{"formula": "GaN (gallium nitride)", "case": "complex formed by Li substituting for Ga and C substituting for N (Li_{Ga}–C_{N})", "xc": "HSE06 hybrid DFT", "remark": "C_N–Li_Ga(+5) can rearrange into a lower defect; C_N–Li_Ga(+5) may not be converged; C_N–Li_Ga can rearrange into a lower defect", "metastable transition level above valence band (+5/+4) [eV]": 0.18, "metastable transition level below conduction band (+5/+4) [eV]": 3.02}
{"formula": "BaSrAs₆ (barium strontium arsenide)", "sg": "Cm, #8", "case": "(110) surface, terminated by Ba over As", "xc": "r2SCAN+rVV10", "work function [eV]": 2.73}
{"formula": "Zr-Al-Pb compound Zr₅AlPb₃", "sg": "P6₃/mcm, #193", "case": "(101̄1) surface, terminated by Zr₂Al over Pb", "xc": "r2SCAN meta-GGA", "work function [eV]": 3.74}
{"formula": "Ba₃Hf₂O₇ (barium hafnium oxide)", "sg": "I4/mmm, #139", "case": "(112) surface, terminated by Ba (out of BaO) over O (out of BaO) and 2 O", "xc": "r2SCAN meta-GGA", "surface energy [J/m2]": 1.48}